r2SCAN+rVV10 predicts that perovskite-type SrZrO₃ with 2 In on the Zr sublattice and 1 vacancy on the O sublattice per 8 formula units (lowest-energy configuration found, zero stress, space group Pm, pseudocubic axes with a ≤ b ≤ c) (remark: this method missed its lab check) has a soft-mode frequency along the a axis of 107 cm⁻¹, a b-axis soft-mode frequency of 222 cm⁻¹, a frequency of the soft mode polarized along c of 232 cm⁻¹, a soft-mode share of the a-axis lattice permittivity of 0.18, a Δε_soft/ε_ion along b of 0.32 and a fraction of the c-axis ionic permittivity due to the soft mode of 0.15.

LDA predicts that perovskite-type CaTiO₃ in which sodium replaces 1 of the calcium atoms and tantalum replaces 1 of the titanium atoms in 8 formula units (single stress-free SQS cell, P1, axes a_pc ≤ b_pc ≤ c_pc) (remark: the same calculation in r2SCAN+rVV10 missed its lab check; the perovskite cell's tilts and polarity may come from its cation order; the cell is polar, so this may be a frozen ferroelectric's response) has a soft-mode frequency along the a axis of 85 cm⁻¹, a b-axis soft-mode frequency of 62 cm⁻¹, a frequency of the soft mode polarized along c of 133 cm⁻¹, a soft-mode share of the a-axis lattice permittivity of 0.11, a Δε_soft/ε_ion along b of 0.51 and a fraction of the c-axis ionic permittivity due to the soft mode of 0.16.